Cs2TlGa3F12 (R-3m) by r2SCAN shifted to the HSE06 gap => ordinary index n$_{o}$ at 589 nm (E ⊥ c) 1.55, refractive index along the c axis at 589 nm 1.56
In$_{3}$CuMg$_{2}$ (Cmcm) by DFT-r2SCAN => width of the energy range where the principal components of Re ε differ in sign 0.00 eV, mean interband ε″ (800–2500 nm) 61
VTa$_{3}$Ba$_{4}$O$_{12}$ (Im$\bar{3}$m) by r2SCAN+U => average Bader volume of Ba 21.2 Å³, average Bader volume of Ta 9.4 Å³, average Bader volume of V 9.3 Å³, average Bader volume of O 12.6 Å³
MnFeSe2 (P-4m2) by r2SCAN+rVV10 => elastic constant C$_{11}$ 59.4 GPa, elastic constant C$_{12}$ 19.4 GPa, elastic constant C$_{13}$ 14.2 GPa, elastic constant C$_{33}$ 25.4 GPa, elastic constant C$_{44}$ 13.2 GPa, elastic constant C$_{66}$ 33.3 GPa
Ag$_{3}$SeF (P2$_{1}$/c) by r2SCAN shifted to the HSE06 gap => index of refraction at 589 nm along a principal axis tilted 11° from a 2.71, index of refraction at 589 nm for light polarized 35° from the c-axis 3.33, real part of the refractive index for E ∥ b at 589 nm 3.82
Cr$_{2}$Hf$_{2}$C$_{3}$ (C2/m) by DFT-r2SCAN => logarithmic volume derivative of the magnetic moment 3.52, bulk modulus 193 GPa
Tl$_{2}$Li$_{2}$SeS$_{3}$ (C2) by DFT-r2SCAN => energy above hull (E$_{hull}$) 4 meV atom⁻¹, cohesion energy 3.09 eV/atom, calculated density 5.04 g/cm3, formation energy per atom including spin-orbit coupling -0.750 eV/atom
NbTa$_{2}$B$_{6}$ (P6/mmm) by DFT-r2SCAN => total DOS at the Fermi energy calculated with SOC 0.34 per eV per atom, binding energy per atom relative to free atoms (SOC included) 7.21 eV/atom
La$_{3}$TlRb$_{4}$O$_{8}$ (R$\bar{3}$m) by r2SCAN shifted to the HSE06 gap => long-wavelength limit of the optical refractive index n$_{∞}$ 1.95, electronic contribution to the dielectric constant 3.79, refractive index n (λ = 589 nm) 2.02, birefringence Δn at long wavelengths 0.110, Δn(589 nm) 0.133, direct absorption onset at α = 1 μm⁻¹ 2.87 eV
ScCuGe (P63mc) by DFT-r2SCAN => V/N 16 Å³/atom
InNiCa (C2/m) by DFT-r2SCAN => d$_{NN}$(Ni–Ni) 2.44 Å, closest Ni–In contact distance 2.60 Å, closest Ca–Ni contact distance 2.71 Å
AuCa$_{2}$Ge$_{2}$Si (Fmmm) by DFT-r2SCAN => average Bader charge of Ca 1.43 e, average Bader charge of Au -1.27 e, average Bader charge of Ge -0.71 e, average Bader charge of Si -0.17 e